Calculated properties

Compound  Space group  Theory  Remark  Heat of formation [eV/atom]
monoclinic PbTiAs2O8  C2/m, no. 12  DFT-r2SCAN  -  -1.9
C7H10O5  P1  rVV10  -  -0.5
CuBi2F8  C2/m  DFT-PBEsol  -  -2.1
orthorhombic Mg2MnPN4  Fmm2, no. 42  DFT-HSE06  doubtful: it includes the strain energy of another functional's geometry  -0.7
hexagonal Ba2In intermetallic  P-62m, no. 189  DFT-r2SCAN  -  -0.4
Fr4AuBr3  Cmmm  PET-MAD-S 1.6+D3(BJ) (machine-learned potential)  doubtful: it relaxed to a cell whose proportions differ from the given one's by over 8%  -1.6
Pt3Ag5  Cmmm  DFT-HSE06  doubtful: it includes the strain energy of another functional's geometry  0.0
tetragonal TiCoNi2 intermetallic  P4/mmm, no. 123  DFT-PBEsol  -  -0.4
orthorhombic tungsten aluminum oxide (WAlO4)  Immm, no. 71  DFT-PBEsol  -  -2.4
triclinic ordered NaInAs0.75P0.25  P1, no. 1  DFT (LDA)  doubtful: it includes the strain energy of another functional's geometry  -0.3
hexagonal Hf4Si2GeZn  P-6m2, no. 187  PET-MAD-S 1.6 (machine-learned potential)  -  -0.4
monoclinic Ta8Nb2Pd intermetallic  C2/m, no. 12  SevenNet-0 (machine-learned potential)  -  -0.1